Relaxed structures from a DFT study of As on N's site at the threading mixed (a+c) dislocation in AlN (P63mc)

They can include metastable forms and reference structures, such as a clean host or a free molecule. Learned potentials proposed many of the starting structures, and made any amorphous part.

The defect in the dipole's cell (Al336AsN335), relaxed in r2SCAN:
672
Lattice="18.421 -18.8895 1.8583 18.7425 18.8895 -2.6399 0 0 9.9566" pbc="T T T"
N 13.584 11.719 -1.678
N 16.724 11.743 -1.454
N 22.901 11.657 -1.543
Al 27.488 7.235 -1.409
N 19.844 11.697 -1.418
Al 25.94 9.854 -1.269
N 21.583 14.377 -1.274
N 15.417 14.532 -1.317
N 18.525 14.419 -1.233
Al 24.434 7.211 -1.081
Al 13.525 9.89 -1.136
Al 26.064 4.584 -1.048
Al 15.12 7.187 -0.991
Al 22.879 9.873 -0.998
Al 24.468 12.521 -1.016
N 20.412 17.104 -0.967
N 17.341 17.175 -0.951
Al 18.262 7.212 -0.879
Al 21.367 7.204 -0.909
Al 16.664 9.916 -0.931
Al 19.793 9.895 -0.885
Al 15.165 12.668 -0.914
Al 27.881 2.035 -0.778
Al 16.834 4.51 -0.794
Al 19.953 4.52 -0.768
Al 23.028 4.527 -0.844
Al 18.319 12.602 -0.781
Al 21.418 12.571 -0.816
Al 31.392 1.243 -0.674
Al 24.82 1.87 -0.68
Al 34.492 0.992 -0.64
Al 18.67 1.82 -0.578
Al 21.751 1.825 -0.605
Al 17.044 15.349 -0.581
Al 20.108 15.29 -0.564
Al 29.547 -0.501 -0.529
Al 23.547 -0.867 -0.389
Al 26.585 -0.746 -0.408
N 31.869 4.672 -0.302
Al 18.934 18.022 -0.262
Al 9.442 0.451 -0.067
Al 33.412 3.704 -0.091
N 7.098 4.412 -0.01
As 30.536 -4.086 0.123
Al 28.321 -3.282 0.058
Al 6.557 0.778 0.06
Al 3.502 0.87 0.068
Al 27.18 -6.233 0.176
Al 13.177 -3.685 0.236
N 28.986 4.637 0.33
N 8.834 7.093 0.308
Al 5.433 3.537 0.393
N 10.377 4.265 0.485
N 27.44 7.248 0.47
N 10.401 9.9 0.463
Al 30.368 -6.364 0.645
N 8.723 -4.67 0.636
Al 8.621 3.431 0.608
N 25.9 9.88 0.616
Al 11.768 -6.377 0.71
Al 30.555 3.857 0.736
Al 7.193 6.204 0.706
N 11.966 7.106 0.663
N 7.176 -7.278 0.793
N 26.049 4.563 0.832
N 24.413 7.213 0.806
N 13.541 9.906 0.781
Al 29.019 6.397 0.887
N 15.133 7.178 0.922
N 22.854 9.889 0.894
N 24.418 12.56 0.871
Al 10.257 -9.024 0.978
Al 10.277 -3.878 1.002
N 32.719 -1.491 0.957
N 13.677 4.406 0.969
N 23.036 4.513 1.049
N 18.27 7.206 1.024
N 21.364 7.203 0.987
Al 27.474 9.004 1.041
N 16.671 9.919 0.978
N 19.784 9.905 1.014
N 15.178 12.672 0.998
N 27.925 1.96 1.107
N 16.853 4.49 1.114
N 19.969 4.507 1.132
Al 10.362 6.118 1.05
N 18.302 12.623 1.123
N 21.383 12.599 1.081
Al 8.748 -6.418 1.205
N 5.833 -4.578 1.171
N 31.413 1.409 1.221
N 24.847 1.839 1.219
Al 11.939 8.96 1.208
Al 32.496 -3.283 1.285
N 29.538 -0.523 1.345
N 34.518 1.075 1.265
N 12.499 1.609 1.332
N 15.6 1.761 1.316
N 18.692 1.801 1.324
N 21.774 1.807 1.295
Al 25.982 6.349 1.308
N 20.053 15.327 1.335
N 16.982 15.373 1.321
Al 27.619 3.75 1.386
Al 13.558 6.251 1.426
Al 24.411 8.985 1.373
Al 13.566 11.726 1.395
N 7.801 -1.971 1.502
N 20.502 -0.904 1.528
N 23.571 -0.89 1.508
N 26.612 -0.794 1.486
Al 12.158 3.436 1.545
Al 22.927 6.309 1.545
Al 15.092 9 1.477
Al 22.918 11.651 1.546
N 4.739 -1.835 1.61
N 11.318 -1.334 1.634
N 14.345 -0.997 1.637
N 17.426 -0.918 1.568
Al 34.325 -0.744 1.63
Al 24.606 3.644 1.639
Al 16.719 6.307 1.605
Al 19.84 6.311 1.639
Al 18.23 9.009 1.592
Al 21.337 8.989 1.559
Al 16.714 11.717 1.614
N 18.886 18.061 1.635
N 22.326 -14.387 1.715
N 19.209 -14.338 1.731
Al 7.393 -3.752 1.733
N 22.3 -3.615 1.725
Al 31.31 -0.494 1.745
Al 15.319 3.58 1.722
Al 19.842 11.685 1.662
Al 15.376 14.447 1.749
N 19.222 -3.613 1.751
N 25.379 -3.588 1.769
N 9.415 0.484 1.795
Al 18.447 3.612 1.778
Al 21.543 3.615 1.752
N 33.386 3.794 1.781
Al 18.492 14.394 1.844
Al 21.567 14.356 1.812
N 16.152 -14.272 1.888
N 20.931 -11.687 1.875
N 24.079 -11.738 1.934
N 22.543 -9.023 1.935
N 20.927 -6.318 1.873
N 24.046 -6.323 1.91
N 16.164 -3.635 1.864
N 28.371 -3.368 1.928
N 6.566 0.819 1.949
Al 23.356 0.926 1.933
Al 26.448 1.024 1.873
Al 29.561 1.381 1.906
Al 18.846 -17.973 1.953
N 17.834 -11.646 1.975
N 19.426 -8.994 1.959
N 17.835 -6.31 1.961
Al 4.412 -3.644 1.987
Al 14.123 0.832 2.013
N 3.522 0.9 1.966
Al 17.189 0.897 1.992
Al 20.27 0.909 1.973
Al 33.038 2.013 2.035
N 16.34 -8.982 2.132
N 25.689 -9.032 2.057
N 27.202 -6.261 2.087
N 13.149 -3.761 2.102
Al 17.32 17.133 2.126
Al 20.387 17.077 2.112
Al 20.734 -15.295 2.218
N 14.767 -11.611 2.249
N 14.775 -6.344 2.185
Al 19.001 -1.802 2.207
Al 22.076 -1.797 2.177
Al 25.161 -1.755 2.176
Al 28.226 -1.576 2.198
Al 11.174 0.52 2.18
Al 17.665 -15.255 2.299
Al 15.938 -1.826 2.284
Al 9.489 -1.489 2.337
Al 6.354 -1.018 2.284
Al 3.26 -0.921 2.342
N 5.456 3.573 2.3
Al 22.473 -12.617 2.428
N 13.267 -8.976 2.45
Al 20.786 -4.508 2.374
Al 23.877 -4.498 2.391
Al 12.896 -1.972 2.398
Al 19.373 -12.58 2.454
Al 20.978 -9.904 2.513
Al 19.396 -7.202 2.524
Al 22.493 -7.215 2.492
Al 17.727 -4.508 2.453
Al 27.008 -4.402 2.529
N 8.638 3.438 2.498
N 30.416 3.717 2.509
Al 16.317 -12.538 2.644
Al 17.897 -9.881 2.62
Al 24.099 -9.932 2.557
Al 25.632 -7.197 2.591
N 11.716 -6.346 2.589
N 30.433 -6.248 2.552
N 7.221 6.222 2.615
N 11.727 -11.601 2.668
Al 16.34 -7.206 2.693
Al 14.714 -4.555 2.654
Al 8.196 1.594 2.655
Al 5.118 1.744 2.662
Al 2.039 1.807 2.666
Al 27.237 -9.957 2.756
N 10.148 -3.662 2.773
Al 31.959 4.614 2.813
N 28.957 6.365 2.767
Al 14.839 -9.859 2.881
N 10.207 -8.999 2.858
Al 28.767 -7.146 2.892
N 27.425 8.981 2.925
Al 13.295 -12.489 3.04
Al 13.296 -7.213 3.012
N 10.417 6.122 2.973
N 8.692 -6.364 3.084
Al 11.705 -4.558 3.105
Al 30.595 -4.384 3.067
N 32.306 -3.4 3.122
Al 7.1 4.374 3.054
N 11.971 8.957 3.125
N 25.928 6.315 3.194
Al 11.789 -9.858 3.267
N 27.521 3.674 3.252
N 13.585 6.24 3.336
N 24.373 8.969 3.261
N 13.571 11.774 3.298
N 12.141 3.447 3.437
Al 29.087 4.622 3.444
N 22.888 6.285 3.439
Al 8.802 7.081 3.37
N 15.103 9.011 3.387
N 22.901 11.657 3.435
Al 10.265 -7.252 3.452
N 34.276 -0.736 3.514
N 24.546 3.6 3.53
N 16.714 6.297 3.51
N 19.816 6.295 3.538
N 18.227 9.01 3.495
N 21.317 8.983 3.454
Al 10.365 9.89 3.531
N 16.723 11.738 3.525
N 7.291 -3.666 3.598
N 31.304 -0.52 3.615
N 15.298 3.56 3.628
Al 10.418 4.293 3.57
Al 27.486 7.236 3.569
N 19.843 11.696 3.56
N 15.409 14.486 3.642
N 18.415 3.588 3.682
N 21.498 3.583 3.651
Al 11.947 7.121 3.722
Al 25.939 9.855 3.71
N 18.514 14.418 3.747
N 21.579 14.376 3.706
Al 8.842 -4.629 3.754
N 23.313 0.886 3.833
N 26.416 0.966 3.775
N 29.531 1.325 3.799
Al 13.505 9.93 3.848
N 18.866 -17.937 3.854
Al 7.225 -7.261 3.891
N 4.342 -3.597 3.878
N 14.098 0.798 3.908
N 17.155 0.864 3.891
N 20.23 0.875 3.873
N 33.031 2.052 3.916
Al 26.065 4.582 3.931
Al 24.434 7.21 3.898
Al 32.676 -1.602 3.982
Al 13.653 4.45 4.03
Al 15.114 7.196 3.988
Al 22.878 9.873 3.981
Al 24.467 12.521 3.962
N 20.408 17.102 4.013
N 17.33 17.162 4.03
N 20.752 -15.265 4.12
N 18.964 -1.835 4.106
N 22.046 -1.83 4.078
N 25.143 -1.793 4.08
N 28.241 -1.661 4.097
N 11.155 0.551 4.055
Al 23.03 4.524 4.135
Al 18.261 7.213 4.1
Al 21.367 7.203 4.07
Al 16.663 9.916 4.05
Al 19.792 9.894 4.094
Al 15.16 12.649 4.078
N 17.673 -15.213 4.193
N 15.899 -1.865 4.179
N 9.432 -1.382 4.238
N 6.296 -0.962 4.186
N 3.205 -0.874 4.242
Al 27.886 2.033 4.206
Al 16.833 4.513 4.185
Al 19.954 4.52 4.211
Al 18.317 12.599 4.199
Al 21.417 12.571 4.163
N 22.485 -12.594 4.33
Al 5.846 -4.6 4.269
N 17.687 -4.536 4.346
N 20.764 -4.53 4.273
N 23.884 -4.52 4.299
N 12.878 -2.027 4.276
Al 34.506 1.002 4.344
Al 31.403 1.253 4.306
Al 24.832 1.859 4.299
N 19.373 -12.557 4.35
N 20.973 -9.895 4.413
N 19.372 -7.21 4.42
N 22.484 -7.221 4.395
N 27.053 -4.453 4.448
Al 12.501 1.676 4.403
Al 15.585 1.792 4.391
Al 18.673 1.82 4.401
Al 21.757 1.823 4.373
Al 17.026 15.339 4.411
Al 20.101 15.288 4.415
N 16.301 -12.509 4.53
N 17.876 -9.872 4.512
N 24.109 -9.927 4.465
N 25.637 -7.213 4.506
N 14.652 -4.59 4.538
Al 29.579 -0.488 4.455
N 8.146 1.659 4.546
Al 17.385 -17.02 4.581
N 16.298 -7.218 4.582
Al 7.748 -2.046 4.602
Al 17.413 -0.894 4.646
Al 20.489 -0.887 4.606
Al 23.567 -0.873 4.585
Al 26.634 -0.789 4.577
N 1.996 1.849 4.564
N 5.078 1.792 4.561
N 27.263 -9.967 4.672
Al 4.709 -1.867 4.689
Al 11.29 -1.214 4.731
Al 14.334 -0.954 4.713
N 31.876 4.681 4.679
Al 18.926 18.018 4.716
Al 19.249 -14.366 4.814
Al 22.348 -14.415 4.79
N 14.8 -9.862 4.767
N 28.788 -7.172 4.79
Al 19.216 -3.595 4.831
Al 22.298 -3.596 4.802
N 13.251 -12.497 4.918
N 13.238 -7.239 4.895
N 30.303 -4.351 4.909
Al 16.166 -3.609 4.95
Al 25.413 -3.556 4.854
Al 9.443 0.451 4.911
Al 33.415 3.709 4.889
Al 16.213 -14.306 4.981
Al 20.946 -11.698 4.954
Al 24.073 -11.748 5.003
Al 19.437 -8.99 5.041
Al 22.538 -9.017 5.009
Al 17.843 -6.297 5.045
Al 20.921 -6.304 4.951
Al 24.032 -6.306 4.981
N 11.62 -4.638 4.973
Al 28.599 -3.46 4.992
Al 6.558 0.779 5.038
Al 3.505 0.871 5.047
N 7.099 4.413 4.969
Al 17.87 -11.658 5.061
N 11.741 -9.879 5.148
Al 25.666 -9.029 5.125
Al 16.368 -8.979 5.221
Al 27.162 -6.25 5.157
Al 13.177 -3.685 5.214
Al 14.824 -11.629 5.342
N 10.206 -7.282 5.331
Al 14.797 -6.324 5.28
N 28.978 4.646 5.305
N 8.834 7.095 5.287
Al 5.434 3.538 5.372
N 27.438 7.252 5.449
N 10.4 9.905 5.445
Al 13.311 -8.987 5.544
Al 30.336 -6.185 5.47
N 10.377 4.267 5.464
N 8.723 -4.67 5.614
Al 8.623 3.431 5.586
N 11.966 7.112 5.64
N 25.899 9.882 5.594
Al 11.768 -6.377 5.689
Al 30.55 3.883 5.704
Al 7.194 6.205 5.684
Al 11.786 -11.626 5.767
N 7.176 -7.278 5.771
N 26.05 4.562 5.812
N 24.412 7.213 5.784
N 13.519 9.947 5.761
N 24.417 12.561 5.849
N 32.683 -1.516 5.871
N 13.677 4.409 5.947
Al 29.016 6.403 5.866
N 15.127 7.19 5.899
N 22.852 9.89 5.873
Al 10.257 -9.023 5.956
Al 10.276 -3.878 5.981
N 23.037 4.512 6.027
Al 10.363 6.121 6.027
N 18.268 7.209 6.003
N 21.363 7.203 5.965
Al 27.472 9.007 6.02
N 16.667 9.927 5.957
N 19.782 9.906 5.993
N 15.158 12.68 5.989
N 5.832 -4.577 6.149
Al 32.453 -3.329 6.099
N 27.933 1.957 6.09
N 16.851 4.494 6.091
N 19.968 4.508 6.11
N 18.295 12.623 6.101
N 21.38 12.599 6.059
Al 8.748 -6.418 6.184
N 34.516 1.053 6.249
N 31.429 1.384 6.206
N 24.854 1.834 6.196
Al 11.937 8.968 6.185
N 29.562 -0.528 6.328
N 12.499 1.61 6.31
N 15.601 1.762 6.294
N 18.693 1.802 6.302
N 21.777 1.807 6.273
Al 25.981 6.349 6.286
N 20.042 15.325 6.313
N 16.953 15.365 6.306
Al 27.62 3.749 6.367
Al 13.557 6.255 6.404
Al 15.081 9.02 6.448
Al 24.41 8.986 6.351
Al 13.507 11.799 6.352
N 17.343 -16.984 6.477
N 7.8 -1.971 6.48
N 17.428 -0.918 6.546
N 20.506 -0.904 6.506
N 23.581 -0.891 6.484
N 26.633 -0.817 6.464
Al 12.158 3.438 6.523
Al 22.926 6.309 6.523
Al 21.335 8.99 6.537
Al 22.916 11.652 6.525
N 4.737 -1.835 6.589
N 11.319 -1.334 6.613
N 14.347 -0.996 6.615
Al 34.297 -0.774 6.603
Al 24.607 3.641 6.615
Al 16.715 6.312 6.582
Al 19.838 6.312 6.617
Al 18.225 9.013 6.571
Al 16.7 11.728 6.595
Al 19.837 11.686 6.64
N 18.874 18.058 6.612
N 22.328 -14.386 6.694
N 19.212 -14.335 6.709
Al 7.392 -3.752 6.711
N 19.229 -3.612 6.729
N 22.318 -3.612 6.703
Al 31.323 -0.507 6.742
Al 15.319 3.581 6.7
Al 21.543 3.615 6.73
Al 15.29 14.475 6.704
N 16.167 -3.635 6.842
N 25.437 -3.578 6.757
N 9.415 0.484 6.773
Al 26.456 1.015 6.843
Al 18.447 3.614 6.756
N 33.39 3.786 6.759
Al 18.475 14.395 6.822
Al 21.561 14.357 6.789
Al 18.852 -17.971 6.932
N 16.155 -14.269 6.867
N 20.933 -11.686 6.853
N 24.08 -11.736 6.913
N 19.427 -8.992 6.938
N 22.545 -9.02 6.913
N 17.837 -6.309 6.939
N 20.93 -6.317 6.852
N 24.054 -6.32 6.887
N 28.62 -3.452 6.914
N 6.566 0.818 6.928
N 3.521 0.899 6.945
Al 23.358 0.926 6.909
Al 29.577 1.388 6.887
N 17.835 -11.645 6.953
N 25.69 -9.027 7.037
Al 4.409 -3.644 6.966
Al 14.124 0.833 6.991
Al 17.19 0.898 6.97
Al 20.271 0.909 6.95
Al 33.042 2.006 7.013
N 16.341 -8.981 7.11
N 27.201 -6.26 7.067
N 13.151 -3.76 7.081
Al 28.254 -1.599 7.126
Al 17.301 17.13 7.1
Al 20.379 17.077 7.088
Al 20.736 -15.293 7.197
N 14.769 -11.608 7.227
N 14.776 -6.343 7.164
Al 19.004 -1.801 7.185
Al 22.081 -1.795 7.154
Al 25.165 -1.748 7.158
Al 11.174 0.521 7.159
Al 17.669 -15.251 7.278
Al 15.94 -1.825 7.262
Al 9.489 -1.489 7.315
Al 6.352 -1.018 7.263
Al 3.257 -0.922 7.321
N 5.455 3.573 7.278
Al 19.375 -12.579 7.433
Al 22.474 -12.616 7.407
N 13.267 -8.975 7.428
N 30.378 -6.149 7.386
Al 17.731 -4.507 7.431
Al 20.796 -4.506 7.35
Al 23.902 -4.494 7.362
Al 12.897 -1.971 7.376
Al 20.98 -9.902 7.492
Al 24.1 -9.93 7.536
Al 19.399 -7.2 7.502
Al 22.497 -7.211 7.47
Al 27.06 -4.406 7.476
N 8.638 3.437 7.477
N 30.415 3.707 7.474
Al 16.318 -12.535 7.622
N 11.726 -11.599 7.647
Al 17.899 -9.88 7.599
Al 25.635 -7.194 7.578
N 11.716 -6.345 7.567
Al 14.715 -4.554 7.632
Al 8.196 1.593 7.634
Al 5.117 1.744 7.64
Al 2.038 1.805 7.644
N 7.22 6.221 7.593
Al 27.238 -9.953 7.733
Al 16.342 -7.205 7.671
Al 30.323 -4.25 7.685
N 28.959 6.362 7.746
N 10.206 -8.998 7.836
Al 28.788 -7.127 7.827
N 10.148 -3.662 7.751
Al 31.959 4.605 7.789
Al 14.84 -9.856 7.859
N 32.261 -3.393 7.896
N 10.416 6.119 7.95
N 27.426 8.98 7.903
Al 13.297 -12.482 8.019
Al 13.296 -7.212 7.99
Al 7.1 4.373 8.032
N 8.692 -6.364 8.062
Al 11.706 -4.558 8.083
N 11.974 8.944 8.104
Al 11.789 -9.856 8.245
N 27.522 3.679 8.231
N 25.928 6.317 8.172
N 24.374 8.969 8.24
N 13.586 6.236 8.315
Al 8.801 7.077 8.347
Al 10.265 -7.251 8.431
N 12.14 3.446 8.415
Al 29.093 4.617 8.425
N 22.887 6.286 8.417
N 15.117 8.994 8.357
N 21.318 8.984 8.433
N 34.237 -0.76 8.491
N 24.543 3.605 8.506
Al 10.416 4.29 8.547
N 16.717 6.293 8.486
N 19.817 6.296 8.516
N 18.228 9.011 8.473
Al 10.362 9.874 8.503
N 7.29 -3.666 8.576
N 31.29 -0.542 8.62
N 15.298 3.559 8.606
N 21.496 3.585 8.628
Al 8.842 -4.628 8.732
N 26.397 0.987 8.743
N 18.415 3.587 8.659
Al 11.947 7.112 8.702
N 18.865 -17.941 8.832
N 23.306 0.89 8.81
N 29.524 1.319 8.774
Al 7.224 -7.26 8.87
N 4.339 -3.597 8.857
N 14.097 0.797 8.886
N 17.154 0.864 8.869
N 20.226 0.876 8.851
N 33.022 2.045 8.892
Al 32.637 -1.658 8.984
N 28.156 -1.61 9.014
N 11.154 0.551 9.033
Al 13.653 4.448 9.009
N 20.752 -15.267 9.099
N 18.959 -1.836 9.083
N 22.034 -1.83 9.054
N 25.114 -1.785 9.059
N 17.673 -15.219 9.172
Al 5.844 -4.599 9.247
N 20.755 -4.532 9.249
N 15.897 -1.865 9.157
N 9.431 -1.382 9.216
N 6.294 -0.963 9.164
N 3.2 -0.875 9.22
N 19.372 -12.559 9.329
N 22.485 -12.594 9.309
N 17.684 -4.537 9.323
N 23.856 -4.525 9.263
N 12.877 -2.027 9.254
N 20.973 -9.896 9.391
N 24.11 -9.926 9.443
N 19.371 -7.211 9.398
N 22.485 -7.223 9.373
N 26.991 -4.441 9.377
Al 12.5 1.675 9.381
Al 15.584 1.791 9.37
N 16.301 -12.512 9.508
N 17.876 -9.873 9.49
N 25.646 -7.208 9.49
N 14.651 -4.591 9.516
N 8.145 1.658 9.524
N 1.992 1.847 9.542
N 5.076 1.791 9.539
Al 17.382 -17.028 9.559
N 27.261 -9.972 9.649
N 16.297 -7.219 9.56
Al 7.746 -2.046 9.58
Al 17.41 -0.894 9.625
Al 20.481 -0.886 9.585
N 14.8 -9.864 9.745
Al 4.706 -1.867 9.667
Al 11.289 -1.214 9.708
Al 14.333 -0.954 9.691
Al 19.249 -14.369 9.792
Al 22.347 -14.416 9.768
N 28.817 -7.183 9.758
Al 19.211 -3.596 9.809
Al 22.283 -3.596 9.779
Al 25.358 -3.557 9.824
N 13.251 -12.502 9.897
Al 20.946 -11.699 9.932
N 13.238 -7.24 9.874
Al 20.92 -6.305 9.929
Al 16.164 -3.609 9.928
Al 16.213 -14.309 9.959
Al 17.87 -11.659 10.04
Al 24.073 -11.748 9.981
Al 19.437 -8.991 10.019
Al 22.538 -9.018 9.988
Al 17.842 -6.297 10.023
Al 24.031 -6.305 9.96
N 11.62 -4.638 9.951
N 11.741 -9.88 10.126
Al 25.668 -9.027 10.103
Al 16.368 -8.98 10.199
Al 14.823 -11.632 10.321
N 10.207 -7.283 10.309
Al 14.797 -6.324 10.258
Al 13.311 -8.988 10.523
Al 11.787 -11.627 10.746
N 17.335 -16.991 11.454
